Computed values

Neutral carbon in an interstitial position in Ag2In (Pnma, No. 62) (24-atom simulation cell, Ag-rich chemical potentials) was studied in r²SCAN+D3(BJ)-ATM, where its formation energy E_f equals 3.6 eV.
Within PET-OMAD-S (machine-learned potential), a neutral platinum interstitial in Pt3S2Se2Te2 (C2/m, No. 12) (27-atom cell, chemical potentials of the pure elements) (remark: doubtful: it includes the strain energy of another functional's geometry) is found to have a formation energy E_f of 1.1 eV.
Within r²SCAN+D3(BJ), a neutral niobium vacancy (4-fold site) in Nb5S2 (P-1, No. 2) (28-atom simulation cell, S-rich chemical potentials) is found to have a formation energy E_f of 0.6 eV.
A neutral calcium vacancy (next to 4 Ca and 12 Pt) in Ca3LaPt8 (P3m1, No. 156) (36-atom cell, chemical potentials of the pure elements) was studied in r2SCAN, where its formation energy E_f equals 2.3 eV.
Within LDA, a neutral Sb interstitial in B6P2AsSb3 (P3m1) (48-atom cell, from the pure elements) (remark: doubtful: it includes the strain energy of another functional's geometry) is found to have a formation energy E_f of 6.2 eV.
Within HSE06, a neutral N interstitial in TaWMo2 (Imm2) (36-atom cell, from the pure elements) (remark: doubtful: it includes the strain energy of another functional's geometry) is found to have a formation energy E_f of -0.1 eV.
A neutral molybdenum vacancy (next to 6 Al and 6 Pt) in NbMo2Pt4Al4 (Cm, No. 8) (33-atom cell, chemical potentials of the pure elements) was studied in r2SCAN, where its formation energy E_f equals 0.6 eV.
Neutral boron on the phosphorus site (site 2 of 2) in B2NP (R3m, No. 160) (32-atom cell, chemical potentials of the pure elements) was studied in LDA (remark: doubtful: it includes the strain energy of another functional's geometry), where its formation energy E_f equals 1.2 eV.
Within HSE06, a neutral selenium interstitial in Sc8Se3S4 (C2/m, No. 12) (30-atom cell, chemical potentials of the pure elements) (remark: doubtful: it includes the strain energy of another functional's geometry) is found to have a formation energy E_f of -3.6 eV.
A neutral sulfur vacancy (site 1 of 8) in SnNb2MoS8 (P3m1, No. 156) (36-atom cell, chemical potentials of the pure elements) was studied in rMS-RPBEl (remark: doubtful: it includes the strain energy of another functional's geometry), where its formation energy E_f equals 1.8 eV.
Within HSE06, neutral oxygen in an interstitial position in ordered In0.5Ga0.375Al0.125Sb (Cm, No. 8) (32-atom cell, chemical potentials of the pure elements) (remark: doubtful: it includes the strain energy of another functional's geometry) is found to have a formation energy E_f of -2.2 eV.
Neutral scandium on the bromine site in a sheet of ScOBr (scandium oxybromide) (24-atom cell, chemical potentials of the pure elements) was studied in PBEsol, where its formation energy E_f equals 6.0 eV.